Calculated properties

α-Al2O3(0001) bearing 15.3 bridging OH per nm² (hydroxylated), reaction O-H* + SiHMe3 → O-SiMe3* + H2 (first ligand exchange), 1.37 nm² cell | HSE06-D3(BJ)//r2SCAN+rVV10 (remark: not checked against measurements) | adsorption energy before reaction (negative if bound) -0.58 eV | reaction energy (from the separated reactants to the separated products) 0.45 eV | reaction energy (from the separated reactants to the separated products, at the best site found) -0.97 eV | reaction energy (from the separated reactants to the adsorbed products, before desorption) 0.36 eV | desorption energy of the gaseous product 0.10 eV
Ge(110), with one H on each top Ge atom, etch step (*Ge)(*GeH)2GeCl + HCl(g) → (*GeH)2GeCl2 + *GeH (HCl breaking the Ge-Ge back bond), 1.36 nm² cell | rev-vdW-DF2//r2SCAN+rVV10 (remark: not checked against measurements) | adsorption energy before reaction (negative if bound) -0.22 eV | reaction energy (from the separated reactants to the product) -0.11 eV
hydrogen-passivated silicon (110) surface outside the reaction site, reaction SnH4(g) → SnH3* + H* (dissociative adsorption) at two top atoms that face each other across a trough (bare Si and bare Si), 1.25 nm² cell | HSE06-D3(BJ)//r2SCAN+rVV10 (remark: not checked against measurements) | adsorption energy before reaction (negative if bound) -0.37 eV | reaction energy (from the separated reactants to the product) -2.88 eV
α-cristobalite SiO2(101) surface with a single-silanol density of 4.9 nm⁻², reaction O-Co(iPr-amd)* + H2S → O-Co(SH)* + HiPr-amd (co-reactant's ligand exchange; following O-H* + Co(iPr-amd)2 → O-Co(iPr-amd)* + HiPr-amd; the grafted Co is bonded to one O and one OH of the surface; iPr-amd = N,N'-diisopropylacetamidinato), 1.63 nm² cell | rev-vdW-DF2//r2SCAN+rVV10 (remark: not checked against measurements; the reference surface isn't in its lowest form; the reference surface relaxed to a lower form) | adsorption energy before reaction (negative if bound) -0.45 eV | reaction energy (from the separated reactants to the separated products) 0.23 eV | reaction energy (from the separated reactants to the separated products, at the best site found) 0.18 eV | reaction energy (from the separated reactants to the adsorbed products, before desorption) -0.94 eV | desorption energy of the gaseous product 1.18 eV
LaCl3(10-10) surface, ligand transfer Cl* + HI → I* + HCl, which hands I to a top La atom (originally bonded to 8 Cl), 1.96 nm² cell | r2SCAN+rVV10 (remark: not checked against measurements) | adsorption energy before reaction (negative if bound) -0.44 eV | reaction energy (from the separated reactants to the separated products) 0.16 eV | reaction energy (from the separated reactants to the adsorbed products, before desorption) -0.20 eV | desorption energy of the gaseous product 0.37 eV | reaction energy (from the separated reactants to the separated products, in the surface's lowest form found) -0.05 eV
β-Si3N4(0001) facet functionalized with F at 6.0/nm² and NH at 6.0/nm², ligand transfer F* + SiCl(CH3)3 → Cl* + SiF(CH3)3, which hands Cl to a top Si atom (originally bonded to 3 N and 1 F), 1.50 nm² cell | ωB97M-V//r2SCAN+rVV10 (remark: not checked against measurements) | adsorption energy before reaction (negative if bound) -0.49 eV | reaction energy (from the separated reactants to the separated products) 0.22 eV | reaction energy (from the separated reactants to the adsorbed products, before desorption) -0.39 eV | desorption energy of the gaseous product 0.62 eV
bare monoclinic HfO2(-111), reaction SiMe3(NHSiMe3) → SiMe3* + NHSiMe3* (dissociative adsorption), 1.31 nm² cell | rev-vdW-DF2//r2SCAN+rVV10 (remark: not checked against measurements) | adsorption energy before reaction (negative if bound) -1.24 eV | reaction energy (from the separated reactants to the product) -1.93 eV
uncovered Ni(111) surface, reaction H2O → OH* + H* (dissociative adsorption), 0.83 nm² cell | rev-vdW-DF2//r2SCAN+rVV10 (remark: not checked against measurements) | adsorption energy before reaction (negative if bound) -0.43 eV | reaction energy (from the separated reactants to the product) -0.76 eV
bare rutile TiO2(110), reaction MeOH → OMe* + H* (dissociative adsorption), 1.15 nm² cell | RPBE//r2SCAN+rVV10 (remark: not checked against measurements; sensitive to the slab's thickness) | adsorption energy before reaction (negative if bound) -0.41 eV | reaction energy (from the separated reactants to the product) -0.57 eV
bare monoclinic WO3(001), etch step CHF3(g) → CHF2 (on 1 O) + F (on 1 W) (CHF3 breaking its C-F bond), 1.08 nm² cell | RPBE//r2SCAN+rVV10 (remark: not checked against measurements) | adsorption energy before reaction (negative if bound) 0.22 eV | reaction energy (from the separated reactants to the product) 0.53 eV | energy of the same dissociation (from the separated reactants to its lowest product found, which may be bonded otherwise than in the equation) 0.75 eV
fluorinated wz-ZnO(10-10), 11.9 F nm⁻², ligand transfer F* + Si(CH3)3(OCH3) → OCH3* + SiF(CH3)3, which hands OCH3 to a top Zn atom (originally bonded to 4 F and 1 O), 1.34 nm² cell | ωB97M-V//r2SCAN+rVV10 (remark: not checked against measurements; the surface is metastable, as it has a lower form) | adsorption energy before reaction (negative if bound) -1.03 eV | reaction energy (from the separated reactants to the separated products) -0.44 eV | reaction energy (from the separated reactants to the adsorbed products, before desorption) -1.12 eV | desorption energy of the gaseous product 0.68 eV | reaction energy (from the separated reactants to the separated products, in the surface's lowest form found) -0.58 eV
bare rutile SnO2(110) slab, etch step CH2F2(g) → CH2F (on 1 O and 1 Sn) + F (on 1 Sn) (CH2F2 breaking its C-F bond), 1.29 nm² cell | r2SCAN+rVV10 (remark: not checked against measurements; sensitive to the slab's thickness) | adsorption energy before reaction (negative if bound) -0.98 eV | reaction energy (from the separated reactants to the product) -2.46 eV
sphalerite-type ZnS(110) carrying one H2S per surface Zn atom, one in three dissociated to SH and H, reaction S-H* + SiMe3(NMe2) → S-SiMe3* + HNMe2 (first ligand exchange), 1.22 nm² cell | HSE06-D3(BJ)//r2SCAN+rVV10 (remark: not checked against measurements; a more strongly bound state lies off this path; the reference surface relaxed to a lower form) | adsorption energy before reaction (negative if bound) -0.53 eV
bare AlN(11-20), reaction Ga(C2H5)3(g) → Ga(C2H5)2* + C2H5* (dissociative adsorption; Ga(C2H5)2 goes to the N atom and C2H5 to the Al atom) at two bonded surface atoms (bare Al and bare N), 1.07 nm² cell | r2SCAN+rVV10 (remark: not checked against measurements) | adsorption energy before reaction (negative if bound) -2.78 eV | reaction energy (from the separated reactants to the product) -2.34 eV
bare InAs(110), etch step Br2(g) → Br (on 1 As) + Br (on 1 In) (Br2 breaking its Br-Br bond), 1.57 nm² cell | RPBE//r2SCAN+rVV10 (remark: not checked against measurements) | adsorption energy before reaction (negative if bound) -0.36 eV | reaction energy (from the separated reactants to the product) -1.64 eV
clean Ge(001)-2×1, reaction AsH2C(CH3)3(g) → AsHC(CH3)3* + H* (dissociative adsorption; AsHC(CH3)3 goes to the Ge atom and H to the Sn atom) at neighbouring atoms of two dimers in one row (bare Ge and bare Sn), 2.56 nm² cell | RPBE//r2SCAN+rVV10 (remark: not checked against measurements) | adsorption energy before reaction (negative if bound) -0.22 eV | reaction energy (from the separated reactants to the product) -0.09 eV
bare GaP(110), reaction H2S(g) → SH* + H* (dissociative adsorption; SH goes to the Ga atom and H to the P atom) at two bonded surface atoms (bare Ga and bare P), 1.25 nm² cell | rev-vdW-DF2//r2SCAN+rVV10 (remark: not checked against measurements) | adsorption energy before reaction (negative if bound) -0.88 eV | reaction energy (from the separated reactants to the product) -1.13 eV
bare beta-Mo2N(001), etch step *Mo + *NH2 + HF(g) → *Mo-F + NH3(g) (HF turning NH2 into NH3; once the site has reacted with 2 HF), 1.44 nm² cell | r2SCAN+rVV10 (remark: not checked against measurements; r2SCAN+rVV10's magnetism here may be an artefact; the surface is metastable, as it has a lower form) | adsorption energy before reaction (negative if bound) -0.95 eV | reaction energy (from the separated reactants to the separated products, at the best site found) 0.00 eV | reaction energy (from the separated reactants to the adsorbed products, before desorption) -1.59 eV
MgF2(110), ligand transfer F* + Al(C2H5)3 → C2H5* + AlF(C2H5)2, which hands C2H5 to a top Mg atom (originally bonded to 5 F), 1.58 nm² cell | ωB97M-V//r2SCAN+rVV10 (remark: not checked against measurements) | adsorption energy before reaction (negative if bound) -1.83 eV | reaction energy (from the separated reactants to the separated products) 1.64 eV | reaction energy (from the separated reactants to the adsorbed products, before desorption) -1.11 eV | desorption energy of the gaseous product 2.75 eV | reaction energy (from the separated reactants to the separated products, in the surface's lowest form found) 1.37 eV
clean InN(000-1) with a 2×2 In-adatom reconstruction, reaction N2H4(g) → N2H3* + H* (dissociative adsorption; N2H3 goes to the In adatom and H to the N rest atom) at an adatom and the nearest rest atom (bare In and bare N), 1.30 nm² cell | HSE06-D3(BJ)//r2SCAN+rVV10 (remark: not checked against measurements) | adsorption energy before reaction (negative if bound) -1.55 eV | reaction energy (from the separated reactants to the product) -2.62 eV
α-AlF3(01-12) at its sixfold site, ligand transfer F* + B(CH3)3 → CH3* + BF(CH3)2, which hands CH3 to a top Al atom (originally bonded to 6 F), 1.92 nm² cell | ωB97M-V//r2SCAN+rVV10 (remark: not checked against measurements) | adsorption energy before reaction (negative if bound) -0.71 eV | reaction energy (from the separated reactants to the separated products) 0.46 eV | reaction energy (from the separated reactants to the adsorbed products, before desorption) -0.85 eV | desorption energy of the gaseous product 1.31 eV
adsorbate-free InP(110), etch step CHF3(g) → CHF2 (on 1 P) + F (on 1 In) (CHF3 breaking its C-F bond), 1.47 nm² cell | rev-vdW-DF2//r2SCAN+rVV10 (remark: not checked against measurements) | adsorption energy before reaction (negative if bound) -0.26 eV | reaction energy (from the separated reactants to the product) -0.76 eV
adsorbate-free NiO(100), ligand transfer O* + CCl4 → O-CCl3* + Cl*, which hands Cl to a top Ni atom (originally bonded to 5 O), 1.38 nm² cell | RPBE//r2SCAN+rVV10 (remark: not checked against measurements) | adsorption energy before reaction (negative if bound) 0.40 eV | reaction energy (from the separated reactants to the product, at the best site found) -0.40 eV
a-Si2N2O (1.7 NH2 nm⁻², 3.4 OH nm⁻², 3.4 NH nm⁻²), etch step (*N)(*O)2Si(OH) + H2O(g) → (*N)(*O)Si(OH)2 + *OH (H2O breaking the Si-O back bond), at the Si that starts bonded to O at 1.62, O at 1.63, O at 1.63 and N at 1.71 Å, whose 1.63 Å bond breaks, 1.18 nm² cell | RPBE//r2SCAN+rVV10 (remark: not checked against measurements; one patch of a glass that a learned potential made; one site of one small amorphous model; the surface is metastable, as it has a lower form) | adsorption energy before reaction (negative if bound) -0.43 eV | reaction energy (from the separated reactants to the product, at the best site found) 0.24 eV
Si0.5Ge0.5(100)-(2×1), with one Cl on each dimer atom, etch step Cl2(g) → 2 Cl (together on the site's own Si), with the surface's Ge-Si (the named bond) and Si-Cl parted, and Ge-Cl formed (the first reaction of Cl2 near the Si-Ge back bond of (*Ge)(*Si)SiCl2; once the site has reacted with 1 Cl2), 1.22 nm² cell | RPBE//r2SCAN+rVV10 (remark: not checked against measurements; includes the strain of a crowded layer; one random arrangement of the alloy) | adsorption energy before reaction (negative if bound) 0.14 eV | reaction energy (from the separated reactants to the product) -0.64 eV
a-Ta2O5 (4.7 OH/nm²), etch step HBr(g) → Br (held as an anion, near the surface but with no covalent bond to it) + H (on 1 O) (HBr splitting its H-Br bond, starting over Ta and O), 1.27 nm² cell | r2SCAN+rVV10 (remark: not checked against measurements; one patch of a glass that a learned potential made; the surface is metastable, as it has a lower form) | adsorption energy before reaction (negative if bound) -0.44 eV | reaction energy (from the separated reactants to the product) -1.01 eV
uncovered Co(0001) surface, reaction WCl5 → WCl4* + Cl* (dissociative adsorption), 0.84 nm² cell | rev-vdW-DF2//r2SCAN+rVV10 (remark: not checked against measurements; its electronic state is in doubt) | adsorption energy before reaction (negative if bound) -3.80 eV | reaction energy (from the separated reactants to the product) -3.89 eV | reaction energy (from the separated reactants to the product, at the best site found) -4.27 eV
ZnF2(110) surface, ligand transfer F* + SiCl(CH3)3 → Cl* + SiF(CH3)3, which hands Cl to a top Zn atom (originally bonded to 5 F), 1.65 nm² cell | HSE06-D3(BJ)//r2SCAN+rVV10 (remark: not checked against measurements) | adsorption energy before reaction (negative if bound) -1.03 eV | reaction energy (from the separated reactants to the separated products) -0.50 eV | reaction energy (from the separated reactants to the adsorbed products, before desorption) -1.14 eV | desorption energy of the gaseous product 0.64 eV | reaction energy (from the separated reactants to the separated products, in the surface's lowest form found) -0.60 eV
uncovered Au(111) surface, reaction N2H4 → NHNH2* + H* (dissociative adsorption), 1.16 nm² cell | rev-vdW-DF2//r2SCAN+rVV10 (remark: not checked against measurements) | adsorption energy before reaction (negative if bound) -0.74 eV | reaction energy (from the separated reactants to the product) 0.69 eV | reaction energy (from the separated reactants to the product, at the best site found) 0.55 eV
beta-ZrF4 (100), ligand transfer F* + SiFCl3 → Cl* + SiF2Cl2, which hands Cl to a top Zr atom (originally bonded to 6 F), 1.54 nm² cell | r2SCAN+rVV10 (remark: not checked against measurements) | adsorption energy before reaction (negative if bound) -0.74 eV | reaction energy (from the separated reactants to the adsorbed products, before desorption) -0.67 eV | reaction energy (from the separated reactants to the separated products, in the surface's lowest form found) -0.30 eV
amorphous InGaZnO4 with 6.9 OH per nm², reaction O-SiH(NMe2)2* + H2O → O-SiH(NMe2)(OH)* + HNMe2 (co-reactant's ligand exchange; following O-H* + SiH(NMe2)3 → O-SiH(NMe2)2* + HNMe2; the grafted Si is bonded to one O of the surface), 1.16 nm² cell | RPBE//r2SCAN+rVV10 (remark: not checked against measurements; one patch of a glass that a learned potential made) | adsorption energy before reaction (negative if bound) -0.35 eV | reaction energy (from the separated reactants to the separated products) -1.47 eV | reaction energy (from the separated reactants to the separated products, at the best site found) -1.31 eV | reaction energy (from the separated reactants to the adsorbed products, before desorption) -1.40 eV | desorption energy of the gaseous product -0.07 eV